{"formula": "CeIrB", "sg": "P2_12_12_1", "xc": "r2SCAN meta-GGA", "heat of formation [eV/atom]": -0.7}